DFT results

formula	case	functional	remark	gas-phase electronic part of the Gibbs energy barrier at 25 °C [kJ/mol]	continuum solvation part of the Gibbs energy barrier at 25 °C [kJ/mol]	zero-point part of the Gibbs energy barrier at 25 °C [kJ/mol]	thermal enthalpy part of the Gibbs energy barrier at 25 °C [kJ/mol]	entropic (-TΔS) part of the Gibbs energy barrier at 25 °C [kJ/mol]
aqueous-phase peroxyacetic acid oxidation of the Ge-H bond in a Ge(SiH3)3-H cluster representing SiGe	3 further explicit waters, etchant at 1 mol/L, one-step oxidation	ωB97M-V/SMD//B3LYP-D4	this method missed its lab check; B3LYP-D4 and ωB97M-V disagree, so the saddle may be misplaced; probably too high, as this functional overestimates saddles with a long O-O bond; ωB97M-V's barriers for Ge and SiGe are far above those from measured etch rates	94.5	-14.8	-3.5	2.7	48.1
aqueous cleavage of the Al-N bond of [Al(OH)3-NH2]⁻ (a cluster model of AlN in an alkali) by water	3 further explicit waters, in pure water, hydrolysis	ωB97M-V/SMD//B3LYP-D4	this method missed its lab check; the metal has fewer neighbors than in many solids, so may react far more easily than its film; the metal may hold too few waters; ωB97M-V's barriers on metals are below measured ones	43.0	-26.2	-7.4	2.0	-5.5
the aqueous cleavage of the Zn-O bond of Zn(OH)(H2O)2-OZn(OH)(H2O)2 (a cluster model of an oxide of In, Ga, Zn or Sn, such as IGZO or ITO) by NH2OH (by its O)	3 further explicit waters, etchant at 1 mol/L, a path on which the metal first binds the new group	ωB97M-V/SMD//B3LYP-D4	this method missed its lab check; the metal has fewer neighbors than in many solids, so may react far more easily than its film; the metal may hold too few waters; ωB97M-V's barriers on metals are below measured ones; forms with a further bridge, which can be much lower, were left out	32.4	11.6	-3.8	-1.4	2.8
aqueous Si(OH)2F-F + OH⁻ reaction (Si-F bond broken)	3 further explicit waters, etchant at 1 mol/L, associative path	ωB97M-V/SMD//B3LYP-D4	this method missed its lab check	59.2	-6.4	-5.0	-4.7	11.0
the aqueous cleavage of the Sn-O bond of Sn(OH)3-OSn(OH)3 (a cluster model of SnO2) by water	no further explicit waters, etchant at 1 mol/L, hydrolysis	ωB97M-V/SMD//B3LYP-D4	this method missed its lab check; the metal has fewer neighbors than in many solids, so may react far more easily than its film; the metal may hold too few waters; ωB97M-V's barriers on metals are below measured ones; forms with a further bridge, which can be much lower, were left out	24.2	6.0	1.0	-3.8	9.0
aqueous cleavage of the Hf-O bond of Hf(OH)3-OTi(OH)3 (a cluster model of doped or mixed HfO2) by F⁻	3 further explicit waters, etchant at 1 mol/L, a path on which the metal first binds the new group	ωB97M-V/SMD//B3LYP-D4	this method missed its lab check; the metal has fewer neighbors than in many solids, so may react far more easily than its film; the metal may hold too few waters; ωB97M-V's barriers on metals are below measured ones; forms with a further bridge, which can be much lower, were left out	63.4	4.5	-5.5	-2.1	3.1
oxidation of the Ga–As bond in the GaAs cluster model Ga(OH)2(H2O)-AsH2 by H2O2 in aqueous solution	2 further explicit waters, etchant at 1 mol/L, multistep oxidation	ωB97M-V/SMD//B3LYP-D4	this method missed its lab check; B3LYP-D4 and ωB97M-V disagree, so the saddle may be misplaced; probably too high, as this functional overestimates saddles with a long O-O bond; the metal has fewer neighbors than in many solids, so may react far more easily than its film; the metal may hold too few waters; ωB97M-V's barriers on metals are below measured ones	-5.5	62.6	-0.9	-1.7	55.7
the aqueous cleavage of the Sn-O bond of Sn(OH)3-OSn(OH)3 (a cluster model of SnO2) by HBr	3 further explicit waters, etchant at 1 mol/L, its parts already together, a path on which the metal first binds the new group	ωB97M-V/SMD//B3LYP-D4	this method missed its lab check; the metal has fewer neighbors than in many solids, so may react far more easily than its film; the metal may hold too few waters; ωB97M-V's barriers on metals are below measured ones; forms with a further bridge, which can be much lower, were left out	47.8	-5.4	2.2	-3.1	7.5
Si–O bond cleavage at SiF2-O in the SiF2O(SiH2O)2 ring (a cluster model of strained SiO2) by HF in aqueous solution	3 further explicit waters, etchant at 1 mol/L, associative path	ωB97M-V/SMD//B3LYP-D4	this method missed its lab check	11.3	-25.0	2.8	0.0	51.8
aqueous reaction Si(OH)3-NHSiH3 + HF + HCl (Si–N cleavage, silicon nitride cluster model)	3 further explicit waters, etchant at 1 mol/L, its parts already together, associative path	ωB97M-V/SMD//B3LYP-D4	this method missed its lab check; ωB97M-V's Si-N barriers are far below those from measured etch rates	-82.3	29.0	17.9	-1.8	58.3
the aqueous cleavage of the Ta-N bond of TaO(OH)2-NHTaO(OH)2 (a cluster model of the oxidised surface of a nitride of Ta) by HO2⁻ (keeping its O-O bond)	3 further explicit waters, etchant at 1 mol/L, a path on which the metal first binds the new group	ωB97M-V/SMD//B3LYP-D4	this method missed its lab check; a lower path may exist; the metal has fewer neighbors than in many solids, so may react far more easily than its film; the metal may hold too few waters; ωB97M-V's barriers on metals are below measured ones; forms with a further bridge, which can be much lower, were left out	89.9	-36.7	1.3	-0.9	1.2
aqueous-phase scission of the silicon–nitrogen bond in Si(CH2SiH3)(OH)2-NHSiH3 (a molecular model for SiCN) by the F⁻ ion	3 further explicit waters, etchant at 1 mol/L, associative path	ωB97M-V/SMD//B3LYP-D4	this method missed its lab check; ωB97M-V's Si-N barriers are far below those from measured etch rates	-67.3	67.9	11.6	-9.1	77.4